According to r²SCAN+rVV10, In-substituted m-phase HfO2 (P21/c) with an In cation fraction of 6.25% and a compensating O-vacancy fraction of 1.56% (epitaxially strained to the (001) plane of the polar phase at -2% biaxial strain, in its own lowest-energy orientation, single Hf30In2O63 SQS) (remark: not checked against measurements) has an energy relative to the polar Pca21 film of -35.0 meV per formula unit.
At the DFT (LDA) level, polar orthorhombic (Pca21) Hf0.5Zr0.5O2 (epitaxially strained to the (101) plane of the polar phase at -3% biaxial strain, in its own lowest-energy orientation, single Hf16Zr16O64 SQS) (remark: not checked against measurements) shows an energy relative to the polar Pca21 film of 0.0 meV per formula unit.
At the DFT-PBEsol level, monoclinic HfO2, space group P21/c, with Ce substituted on 12.5% of the cation sublattice (epitaxially strained to the (001) plane of the polar phase at 0% biaxial strain, in its own lowest-energy orientation, single Hf28Ce4O64 SQS) (remark: not checked against measurements) shows an energy relative to the polar Pca21 film of -24.1 meV per formula unit.
According to DFT-r2SCAN, La-doped antipolar orthorhombic Pbca ZrO2 with 12.5% La on the cation sites and 3.12% charge-compensating O vacancies on the O sites (epitaxially strained to the (001) plane of the polar phase at 0% biaxial strain, in its own lowest-energy orientation, single Zr28La4O62 SQS) (remark: not checked against measurements; the polar phase is strongly distorted) has an energy relative to the polar Pca21 film of 3.9 meV per formula unit.
According to DFT-r2SCAN, Ga-doped antipolar orthorhombic Pbca ZrO2 with 6.25% Ga on the cation sites and 1.56% charge-compensating O vacancies on the O sites (epitaxially strained to the (001) plane of the polar phase at -3% biaxial strain, in its own lowest-energy orientation, single Zr30Ga2O63 SQS) (remark: not checked against measurements) has an energy relative to the polar Pca21 film of -56.4 meV per formula unit.
According to HSE06 on r²SCAN+rVV10 geometries, Gd-substituted m-phase HfO2 (P21/c) with a Gd cation fraction of 6.25% and a compensating O-vacancy fraction of 1.56% (epitaxially strained to the (111) plane of the polar phase at -2% biaxial strain, in its own lowest-energy orientation, single Hf30Gd2O63 SQS) (remark: not checked against measurements; the monoclinic phase is strongly distorted) has an energy relative to the polar Pca21 film of -28.0 meV per formula unit.
At the DFT-r2SCAN level, polar orthorhombic (Pca21) Hf0.5Zr0.5O2 with Ca on 6.25% of the cation sites and compensating vacancies on 3.12% of the O sites (clamped to the polar phase's (001) plane at +2% biaxial strain, in its own lowest orientation, one quasi-random Hf15Zr15Ca2O62 cell) (remark: not checked against measurements) shows an energy relative to the polar Pca21 film of -17.6 meV per formula unit.